With MS1, we obtain for K2RbFrBr4 (space group P2/m) a ΔH_f of -1.91 eV per atom. With optB88-vdW, we obtain for MoTaS2Se2 (space group Pmc21) (remark: doubtful: it includes the strain energy of another functional's geometry) a ΔH_f of -0.95 eV per atom. Calculations on SnAg5 (space group Cmmm) with PBEsol yield a ΔH_f of -0.02 eV per atom. Calculations on Al5IrFe4 (space group P4/mmm) with PBEsol yield a ΔH_f of -0.47 eV per atom. With PET-MAD-S 1.6 (machine-learned potential), we obtain for ZnCd4SSe4 (space group R3m) a ΔH_f of -0.78 eV per atom. Calculations on La4PSe3 (space group I4/mmm) with LDA (remark: doubtful: it includes the strain energy of another functional's geometry) yield a ΔH_f of -1.95 eV per atom. With HSE06, we obtain for MnLaSbO6 (space group P312) a ΔH_f of -2.21 eV per atom. Calculations on VWTaC3 (space group P3m1) with r2SCAN+SOC yield a ΔH_f of -0.35 eV per atom. Calculations on Lu2TaNbO8 (space group C2) with LAK (remark: doubtful: it includes the strain energy of another functional's geometry) yield a ΔH_f of -3.51 eV per atom. Calculations on Mg5CdO6 (space group Cm) with LDA (remark: doubtful: it includes the strain energy of another functional's geometry) yield a ΔH_f of -2.44 eV per atom. With PET-OMat-S (machine-learned potential), we obtain for NiNb (space group P4/mmm) a ΔH_f of -0.14 eV per atom. Measurements on NiNb (phase not stated) find a formation enthalpy of -45.2 kJ/mol. Calculations on Au2In (space group Cmc21) with vdW-DF-cx (remark: doubtful: it includes the strain energy of another functional's geometry) yield a ΔH_f of -0.11 eV per atom. Calculations on Ca2Sr6NiPd (space group Amm2) with optB86b-vdW (remark: doubtful: it includes the strain energy of another functional's geometry) yield a ΔH_f of -0.15 eV per atom. Calculations on Tl3Ca (space group Pm-3m) with LDA (remark: doubtful: it includes the strain energy of another functional's geometry) yield a ΔH_f of -0.31 eV per atom. Calculations on Ni3C (space group P6322) with PET-OMat-S (machine-learned potential) yield a ΔH_f of 0.03 eV per atom. Experiment gives Ni3C (R-3c) a formation enthalpy of 38.456 kJ/mol (298 K). Calculations on ZrNiP2 (space group P4/nmm) with PBEsol yield a ΔH_f of -1.07 eV per atom. Calculations on Mg4SiGeSe8 (space group F-43m) with WC (remark: doubtful: it includes the strain energy of another functional's geometry) yield a ΔH_f of -0.76 eV per atom. Calculations on Si8Ge5CSn2 (space group Pm) with PBEsol yield a ΔH_f of 0.22 eV per atom. Calculations on Pt10In5Ga (space group P2/m) with PBEsol yield a ΔH_f of -0.45 eV per atom. With SG4, we obtain for Pd3NbZr4 (space group P4/mmm) (remark: doubtful: it includes the strain energy of another functional's geometry) a ΔH_f of -0.43 eV per atom. With MACE-MPA-0 (machine-learned potential), we obtain for Co6TaZrSc4 (space group I4/mmm) a ΔH_f of -0.32 eV per atom. Calculations on HgCuAgSiS4 (space group I-4) with r2SCAN yield a ΔH_f of -0.47 eV per atom. Calculations on Rh2KAs2 (space group I4/mmm) with HSE06 (remark: doubtful: it includes the strain energy of another functional's geometry) yield a ΔH_f of -0.76 eV per atom. With LDA, we obtain for As2S5 (space group C2/c) (remark: doubtful: it includes the strain energy of another functional's geometry) a ΔH_f of -0.11 eV per atom. Experimentally, As2S5 (amorphous) has a formation enthalpy of -146 kJ/mol (298.15 K). With HSE06, we obtain for a sheet of MnTa2F12 (space group P-1) (1 layer) (remark: doubtful: it includes the strain energy of another functional's geometry) a ΔH_f of -3.30 eV per atom. With PBEsol, we obtain for Hg4MgSTe4 (space group Imm2) a ΔH_f of -0.32 eV per atom. Calculations on Cu3Ni4Co (space group P3m1) with AM05 (remark: doubtful: it includes the strain energy of another functional's geometry) yield a ΔH_f of 0.04 eV per atom. With optB88-vdW, we obtain for VPd2Au2 (space group I4/mmm) (remark: doubtful: it includes the strain energy of another functional's geometry) a ΔH_f of -0.15 eV per atom. With WC, we obtain for rutile SnO2 (remark: doubtful: it includes the strain energy of another functional's geometry) a ΔH_f of -1.75 eV per atom. When it is measured, the formation enthalpy is -577.63 kJ/mol (tetragonal, 298 K). With PET-OMat-S (machine-learned potential), we obtain for NbCo2Cu (space group Fm-3m) a ΔH_f of -0.04 eV per atom. Calculations on RhLa2 (space group R-3m) with r2SCAN+SOC (remark: doubtful: it includes the strain energy of another functional's geometry) yield a ΔH_f of -0.60 eV per atom. With SevenNet-0+D3(BJ) (machine-learned potential), we obtain for ordered Sc0.875Al0.125N (space group R-3m) a ΔH_f of -2.01 eV per atom.